According to PBE, SnSi4C (Cm) (-2.25% biaxial strain in the (010) plane) has an atomic volume of 19 Å³ per atom.
At the PET-OMat-S (machine-learned potential) level, rhombohedral Cu1 O2 Ti1 (R-3m) (biaxially strained by +3% in the (0001) plane) shows a strain energy per atom of 9.967 meV per atom and a mean in-plane stress (negative in compression) of 4.418 GPa.
At the PET-OMat-S (machine-learned potential) level, tetragonal Ba1 Eu1 O6 V2 (P4/mmm) shows a Voigt–Reuss–Hill shear modulus of 38.35 GPa, a VRH-averaged elastic modulus E of 106.4 GPa, a C11 of 234.3 GPa, a C12 of 89.18 GPa, a C13 of 133.7 GPa and a C33 of 236.2 GPa.
Experimentally, SrSnO3 (Pnma) has a band gap of 4.0 eV (approximate value). At the LDA level, cubic SrSnO3 (Pm-3m) shows a theoretical VBM–CBM gap of 1.2 eV.
According to PBEsol, rhombohedral Cd1 Ga1 In1 O4 (R3m) has a mass density of 6.692 g cm⁻³, an average nearest-neighbor distance of 2.040 Å, an a of 3.383 Å, a cell parameter along the c axis of 27.11 Å and an average of the 5 shortest interatomic distances from the Ga site of 1.951 Å.
According to PBE, trigonal Cu2 In1 O4 Sc1 (P-3m1) (keeping the Cu2InAlO4 lattice) has a C33 of 466.4 GPa, a C44 of 8.58 GPa and a Poisson's ratio (Voigt–Reuss–Hill average) of 0.412.
At the r2SCAN level, trirutile MgTa2O6 shows a hole conductivity effective mass (directional harmonic mean) of 1.931 m_0.
At the HSE06 level, W2S3Te (P-3m1) (P3m1 order with 5% unlike pairs) shows a theoretical VBM–CBM gap of 0.7 eV.